Simulation summary

compound & space group & case & theory & remark & result & measured \\
\hline
Ir2Te3 & Pbcn & - & r²SCAN & - & heat of formation -0.26 eV/atom & - \\
Nb3V3O8 & P21/m & double counting: following, bands: r2scan, kelvin: 600, wavelength: 633 & r²SCAN+DMFT at 600 K with no U on the anions & - & PM-phase bandgap Eg in the DMFT calculation of optical spectra 1.2 eV; reflectivity at 633 nm (DMFT) 34 %; α_DMFT(λ = 633 nm) 22.3 per μm; photon energy at which an insulator's DMFT absorption coefficient reaches 5 μm⁻¹ 1.4 eV; solar absorptance αs of the 200 nm insulating film (DMFT) 69 % & - \\
AlNi8Ge3 & Pm & (100) slab, no spin & r²SCAN & - & surface energy 1.72 J/m^2 & - \\
SnCd4HgCs2Se8 & C2/c & temperature: 300 & Boltzmann equation in r²SCAN+rVV10 & - & direction-averaged lattice contribution to the thermal conductivity at 300 K from Boltzmann transport theory at the r2SCAN level 0.26 W/m·K; smallest eigenvalue of the κL tensor at 300 K (r2SCAN-BTE) 0.22 W/m·K; anisotropy factor κ_lat(max)/κ_lat(min) at T = 300 K from the BTE with the r2SCAN meta-GGA 1.26; r2SCAN+vdW average phonon linewidth-to-frequency ratio at 300 K 7.5 %; relative coherence contribution to the lattice thermal conductivity at 300 K (dispersion-corrected r2SCAN) 63 % & - \\
Mo2OsTe4 & P-1 & temperature: 600, bands: hse06, carriers: electrons, doping: 19 & AMSET without the carriers' screening of phonons (r²SCAN's bands fitted to HSE06's, with spin-orbit coupling) & - & μn at 600 K from AMSET 128 cm²/Vs; electron drift mobility along the second-best axis at T = 600 K from AMSET 150 cm²/Vs; POP share of the total electron scattering rate at 600 K (pure crystal) 83 %; electron POP scattering rate at 600 K (undoped crystal) 10.7 per ps; μe (n = 10¹⁹ cm⁻³, 600 K, AMSET) 73 cm²/Vs; electron conductivity σn at 600 K (10¹⁹ electrons/cm³, AMSET) 120 S/cm & - \\
tetragonal TlInSe2 & I4/mcm & - & r²SCAN+rVV10 & - & ρ 7.11 g cm⁻³; energy relative to competing phases -41 meV per atom; E_coh per atom 3.27 eV/atom & density = 7.18 g/cm³ (tetragonal, single crystal, 293 K) \\
ordered Mg0.5Cd0.5SnO3 & R3 & temperature: 300, bands: hse06, carriers: electrons, doping: 19 & AMSET (r²SCAN's bands fitted to HSE06's, with spin-orbit coupling) & - & AMSET thermopower at n = 10¹⁹ cm⁻³ and T = 300 K -121 μV K⁻¹; maximum n-type power factor at 300 K (AMSET) 3.5 μW/(cm K²); AMSET power factor at 300 K and optimal electron doping along the most favourable axis 3.7 μW/(cm K²); AMSET n-type PF_best/PF_worst at 300 K and the optimal doping for the best axis 1.1; maximum n-type thermoelectric figure of merit at 300 K for an assumed κL 0.09 & - \\
Ag2ZnSiO4 & C2221 & - & HSE & - & calculated bandgap energy 2.35 eV & - \\
ordered Hf0.75Ti0.25O2 & P-43m & - & GGA-PBEsol & without LO-TO splitting & highest optical phonon frequency at Γ 730 cm⁻¹ & - \\
Co2Al4O9 & P-3c1 & - & r²SCAN & - & G 160 GPa; Young's modulus of elasticity 399 GPa & - \\
SnCdN2 & R-3m & - & HSE & - & calculated smallest direct gap 1.14 eV; calculated SOC-corrected band gap 0.87 eV & - \\
Al2BeSiO6 & P42/nmc & - & r²SCAN & - & V/N 8.5 Å³ per atom & - \\
BeZn4O5 & P21 & - & r²SCAN & - & V/N 10.6 Å³ per atom & - \\
CdCu2SiTe2S2 & C2 & - & phonons at Γ and the response to a field (r²SCAN) & - & static relative permittivity supplied to AMSET 11.4; effective PO phonon energy ħω_PO 24 meV & - \\
In2Al3BiSb4 & R3m & wavelength: 940, thickness: 800, diameter: 10, bias: 2.8, gap: HSE06, bands: hse06 & AMSET (on HSE06's bands) & - & electron mobility (μe) in the PD 2682.6 cm²/Vs; μp in the photodiode 1277.4 cm²/Vs & - \\
Sn2Sb & I41/amd & (100) slab & r²SCAN+rVV10 & - & vacuum work function 4.29 eV & - \\
CaGe & Cmcm & - & GGA-PBEsol & - & ρ 3.90 g cm⁻³; energy relative to competing phases -50 meV per atom; DOS at the Fermi level 0.45 per eV per atom & - \\
Pd2S & P42/nnm & (101) surface & r²SCAN & - & vacuum work function 5.38 eV & - \\
Al2CuRe & I-4m2 & - & r²SCAN, with independent particles & - & film extinction coefficient at 365 nm 2.68; 365 nm refractive index (RI) of the film 3.43 & - \\
Mg3Pb2Sr2Tl2Ge4Se16 & I-42d & temperature: 300 & r²SCAN & - & r2SCAN Boltzmann-transport lattice thermal conductivity κl along the best-conducting direction at 300 K 0.35 W/m·K; Tr(κL)/3 of the isotopically pure material at 300 K (BTE, r2SCAN functional) 0.35 W/m·K; Γ_4ph/Γ_total of heat-carrying phonons at 300 K (r2SCAN, BTE) 16.8 %; phonon mean free path at 50% cumulative lattice thermal conductivity at 300 K (BTE, r2SCAN) 30.3 nm; lattice contribution to the thermal conductivity along a at 300 K (Boltzmann transport, r2SCAN functional) 0.35 W/m·K; lattice contribution to the thermal conductivity along b at 300 K (Boltzmann transport, r2SCAN meta-GGA) 0.35 W/m·K & - \\
Zn2SiO4-II & - & - & r²SCAN & - & high-frequency dielectric constant 3.22; lowest Γ-point optical vibrational wavenumber 104 cm⁻¹; maximum phonon frequency ω_max at Γ (with NAC) 991 cm⁻¹; average frequency of the IR-active modes 167 cm⁻¹ & - \\
MnMgS2 & P-4m2 & - & r²SCAN & - & V/N 22.0 Å³ per atom & - \\
V2CaO4 & P-1 & - & r²SCAN+U & - & heat of formation -2.76 eV/atom & - \\
Ni2MgO4 & P4122 & - & r²SCAN+U & - & bulk modulus B0 181 GPa & - \\
AlGaCa2O5 & Ima2 & - & r²SCAN, for one domain at 0 K & - & unsigned longitudinal piezoelectric modulus d in the c direction 4.8 pC/N & - \\
Ga2HgSi6Se2 & R-3m & - & HSE & - & electron complexity factor (HSE06) 17.1; me* (HSE06, heaviest direction) 4.61 m₀; HSE06 minimum direct CB1–CB2 splitting near the CBM 0.03 eV; assured Fermi surface complexity factor for electrons from HSE06 17.1; assured electron density-of-states effective mass (HSE06) 2.28 m₀; minimum vertical separation between the two lowest conduction bands near the CBM (HSE06, up to 5 eV) 0.03 eV & - \\
Pt4Li3Ge & Im-3m & - & r²SCAN & - & V/N 13.0 Å³ per atom & - \\
Ga2Ho & P6/mmm & - & r²SCAN & - & bulk modulus B0 85 GPa & - \\
BeSiP2 & Pca21 & - & HSE & - & calculated bandgap energy 1.98 eV & - \\
Ti2La3Ge2Si2N11 & P42bc & - & HSE06, on the structure from r²SCAN, of the electrons alone, at long wavelengths & - & HSE06-calculated refractive-index anisotropy Δn 0.018; refractive index n (HSE06) 2.360 & - \\
PtTe6 & R-3 & - & r²SCAN+rVV10 & - & lowest plasma frequency ωp along any direction 5.55 eV; largest principal value of the plasma frequency tensor 5.68 eV; ωp,a 5.55 eV; plasma frequency for light polarized along b 5.55 eV; plasma frequency for light polarized along c 5.68 eV; rms Fermi velocity 8.51 10⁵ m/s & - \\
Cr2Co4O9 & P-3c1 & (10-12) slab & r²SCAN & - & surface energy 1.93 J/m^2 & - \\